Calculated properties

CaTiO2Te (space group P3m1), sheared by +4.5% between the [0001] and [1-100] axes
functional: SevenNet-0 (machine-learned potential)
frequency of the lowest Γ-point optical mode (negative values denote imaginary frequencies): 21.77 1/cm